1. CuCoP [F-43m]: MACE-MPA-0 (machine-learned potential) Hill-averaged shear modulus G_H 57.90 GPa, Young's modulus E in the Hill approximation 156.1 GPa, C11 260.7 GPa, C12 125.7 GPa, C44 52.27 GPa, Poisson's ratio (Hill) 0.348
2. ordered Ta0.75Nb0.25CoGe [P-43m]: DFT (LDA) Hill-averaged shear modulus G_H 114.2 GPa, Young's modulus E in the Hill approximation 291.4 GPa, frequency of the highest optical mode at Γ in the computed cell 324.4 cm⁻¹, energy of mixing ΔE_mix (reference states: NbCoGe and TaCoGe, both in space group F-43m) -0.298 meV/atom, Poisson's ratio (Hill) 0.276, longitudinal wave speed c_L in a polycrystal 5.795 km/s
3. Al2Ga3BAs6 [P3m1]: DFT (LDA) Hill-averaged shear modulus G_H 44.68 GPa, Young's modulus E in the Hill approximation 113.3 GPa, C11 142.1 GPa, C12 53.74 GPa, C13 42.86 GPa, C33 172.5 GPa
4. calcium silver indium selenide Ca2AgInSe4 [I-42m]: DFT-PBEsol Hill-averaged shear modulus G_H 4.46 GPa, Young's modulus E in the Hill approximation 12.91 GPa, C11 45.07 GPa, C12 41.45 GPa, C13 38.55 GPa
5. BiCs2OF5 [I4mm]: DFT-PBEsol Hill-averaged shear modulus G_H 4.57 GPa, Young's modulus E in the Hill approximation 12.10 GPa, C11 18.78 GPa, C12 9.07 GPa, C13 8.08 GPa
6. barium nickel silver nitride Ba2NiAgN [P4/mmm]: SevenNet-0 (machine-learned potential) Hill-averaged shear modulus G_H 16.74 GPa, Young's modulus E in the Hill approximation 44.56 GPa, C11 69.61 GPa, C12 25.95 GPa, C13 20.55 GPa, C33 133.6 GPa
7. Al4BAs3Sb2 [R3m]: DFT-PBEsol Hill-averaged shear modulus G_H 31.62 GPa, Young's modulus E in the Hill approximation 81.78 GPa, C11 102.9 GPa, C12 46.21 GPa, C13 37.81 GPa, C33 147.7 GPa
8. V4Fe3Co3Al2 [I4/mmm]: MACE-MPA-0 (machine-learned potential) Hill-averaged shear modulus G_H 63.69 GPa, Young's modulus E in the Hill approximation 170.1 GPa, frequency of the highest optical mode at Γ in the computed cell 364.4 cm⁻¹, Poisson's ratio (Hill) 0.336, longitudinal wave speed c_L in a polycrystal 6.037 km/s, transverse elastic wave velocity in the polycrystal 3.003 km/s